Calculated properties

According to detailed balance with unit sticking on optB88-vdW//rev-vdW-DF2, CH$_{4}$ on the Si-terminated C49-TiSi$_{2}$(021) surface (a < c < b) (remark: the same calculation in rev-vdW-DF2 missed its lab check on binding energies) has a log10(k$_{d}$/s⁻¹) for desorption at 200 °C of 11.2, a log10(k$_{d}$/s⁻¹) for desorption at 300 °C of 11.3 and a log10(k$_{d}$/s⁻¹) for desorption at 400 °C of 11.3.
According to DFT (r2SCAN), an O atom (bonded to 1 In, 1 Ga and 1 Zn at 1.86 to 2.16 Å) in amorphous multicomponent oxide with In, Ga and Zn cations in a mole ratio of 3:1:2 (undefected host, quenched structure no. 3) (remark: such values missed their lab check; a learned potential made the glass) has an electric quadrupole coupling constant C_Q of the O-17 nucleus of 2.76 MHz and a η (EFG) of 0.79.
At the rev-vdW-DF2 level, β-ruthenium tetraphosphide (No. 2) (remark: not checked against measurements) shows a formation enthalpy (from solid Ru and black phosphorus) of -0.47 eV/atom.
According to r2SCAN+rVV10, tricarbonyl(trimethylenemethane)ruthenium adsorbed on a full inhibitor layer of acetic acid (bound by AcOH + OH* → C2H3O2* + H2O; 4.1 per nm²), less one molecule per cell, on amorphous TiO$_{2}$ surface with an OH density of 4.1 nm⁻² (supercell area of 1.46 nm²) (remark: not checked against measurements; one patch of a glass that a learned potential made) has a molecular E$_{ads}$, negative for exothermic adsorption of -0.79 eV.
At the DFT (r2SCAN) level, one added water molecule (whole or as two hydroxyls) in amorphous In-Ga oxide (In:Ga = 2:1) (at a site beside a void where it rests at charge 0 as two hydroxyls, with O bonded to In at 2.12 Å, In at 2.27 Å, In at 2.50 Å, and O bonded to Ga at 1.99 Å, In at 2.12 Å) (remark: a learned potential made the glass; not checked against measurements, and a related check on crystals missed; one site in one model) shows an energy difference ΔE (two hydroxyls minus intact molecule) of -0.46 eV.
According to binary-encounter-Bethe (BEB) theory on Hartree-Fock orbitals with an ωB97M-V threshold, gaseous TaO(OH) (name: hydroxooxotantalum) (remark: not checked against measurements; Hartree-Fock's electronic state may differ from DFT's; spin-contaminated) has a k$_{iz}$ (Maxwellian, T$_{e}$ = 2 eV) of 6.5e-16 m³/s, a k$_{iz}$ (Maxwellian, T$_{e}$ = 3 eV) of 3.4e-15 m³/s, a k$_{iz}$ (Maxwellian, T$_{e}$ = 5 eV) of 1.6e-14 m³/s and a k$_{iz}$ (Maxwellian, T$_{e}$ = 10 eV) of 6.4e-14 m³/s.
According to HISS, nitrogen-site oxygen (O$_{\mathrm{N}}$) in beta-silicon nitride (N site, CN = 3 (Si), d$_{avg}$ = 1.74 Å, M = 1 μB (q = -2), 0 μB (q = -3), metastable at q = -3) (remark: it has rearranged away from the named sites; one charge is never the lowest (negative U); such values missed their lab check) has an E$_{abs}$ for electron photoemission to the conduction band from q = -3 (vertical) of 2.22 eV and a vertical emission energy for radiative hole capture at charge state -3 of 4.41 eV.
At the RPBE//r2SCAN+rVV10 level, the ligand transfer O* + CCl4 → O-CCl3* + Cl*, which hands Cl to a top Al atom (originally bonded to 3 O) on clean α-Al$_{2}$O$_{3}$(0001) surface (cell area 1.37 nm²) (remark: not checked against measurements; the saddle may be that of another motion; this method's largest rise lies between other states) shows an activation barrier relative to the adsorbed state of 0.26 eV, a TS energy relative to separated reactants of 0.37 eV and an overall barrier (largest rise from any state to a later one) of 0.77 eV.
According to RPBE, Mn on Ti's site in α-Ti (P63/mmc) (remark: the same calculation in PBEsol missed its lab check) has a relaxation volume of -4.0 Å^3, a slope of the defect formation energy versus biaxial strain in the (001) plane (tensile positive) of 33 meV/% and a strain derivative of the defect formation energy under uniaxial tension along [100] of 10 meV/%.
At the hybrid DFT (HSE06) level, an O vacancy–N complex near the amorphous Al$_{2}$O$_{3}$/bixbyite In$_{2}$O$_{3}$(001) interface (z = 1.2 Å into amorphous Al$_{2}$O$_{3}$, with z = 0 at interface 1) (remark: one site in one model; a lower structure may be missing; not checked against measurements) shows a passivation reaction energy E$_{r}$ w.r.t. molecular N$_{2}$, with the Fermi level midway between the VBM and CBM of In$_{2}$O$_{3}$ in the bixbyite structure (negative values exothermic) of 3.41 eV and a passivation reaction energy (negative if exothermic) from NH3, releasing 3/2 H2 (Fermi level at mid-gap of bixbyite In2O3) of 4.52 eV.
At the rev-vdW-DF2//r2SCAN+rVV10 level, MoCl5 adsorbed on a full inhibitor layer of butylphosphonic acid (bound by BuPO3H2 + OH* → PC4H10O3* + H2O; 4.5 per nm²), less one molecule per cell, on hydroxylated monoclinic ZrO$_{2}$(-111) with 4.5 bridging OH nm⁻² (supercell area of 1.33 nm²) (remark: not checked against measurements; the reference layer relaxed to a lower form) shows a molecular E$_{ads}$, negative for exothermic adsorption of -0.63 eV.
According to harmonic transition-state theory on r2SCAN+rVV10//rev-vdW-DF2, the reaction SiH2OC(CF3)(CHC(CF3)(O))* → SiHOC(CF3)(CHC(CF3)(O))* + H* on Ir(111) (remark: the same calculation in rev-vdW-DF2 missed its lab check on barriers; no saddle was found on the path) has a log10 of the reverse rate constant in s⁻¹ at 300 °C, per site at unit coverages of 3.4.
At the HSE06-D3(BJ)//r2SCAN+rVV10 level, the ligand transfer F* + SiHCl(CH3)2 → Cl* + SiHF(CH3)2, which hands Cl to a top Hf atom (originally bonded to 5 F and 3 O) on fluorinated m-HfO$_{2}$(-111), F areal density 18.3 × 10¹⁴ cm⁻² (cell area 1.31 nm²) (remark: not checked against measurements; the ligand ends on another atom; the starting site has a lower form; the surface is metastable, as it has a lower form) shows a net reaction energy including product desorption, relative to the separated reactants of -0.04 eV.
According to HISS, a regular B-N bond near the interface of h-BN on monolayer WSe2 (1.9 Å into the h-BN from interface 1, total charge 0, reaction: among the atoms of B-N + H2, a step that breaks H-H and forms B-H and N-H) (remark: one path at one site in one model; a more direct path may be much lower; may include a change elsewhere in the stack; not checked against measurements) has a ΔE‡ (forward) of 1.86 eV and a back-reaction barrier, E$_{b}$,rev of 0.56 eV.
According to ωB97M-V/SMD//B3LYP-D4 with 12 explicit outer waters and a learned potential's vibrations, the aqueous conversion of [Ti(H3SiO4)(OH)3(H2O)2] (octahedral, singlet, ligand bound by 1 O, protonated at O ×3) to [Ti(H3SiO4)(OH)3(H2O)] (trigonal bipyramidal, singlet, ligand bound by 1 O, protonated at O ×3) (balanced by liquid water; ligand, in any protonation state: silicate) (remark: not checked against measurements; unsure by about 10 kJ/mol) has a ΔG°(25 °C) of 2.0 kJ mol⁻¹.
At the transition-state theory on optB88-vdW//r2SCAN+rVV10 level, hexafluoroacetylacetone (enol) adsorbed on amorphous SiO$_{2}$ surface with an OH density of 4.1 nm⁻² (supercell area of 1.45 nm²) (remark: not checked against measurements; one patch of a glass that a learned potential made; the slab has a lower form) shows a k$_{B}$ T² d ln k$_{des}$/dT for molecular desorption at 250 °C of 0.96 eV, a log10(k$_{des}$/s⁻¹) for molecular desorption at 150 °C of 6.8, a log10(k$_{des}$/s⁻¹) for molecular desorption at 250 °C of 9.0, a log10(k$_{des}$/s⁻¹) for molecular desorption at 350 °C of 10.5 and a log10(k$_{des}$/s⁻¹) for molecular desorption at 450 °C of 11.5.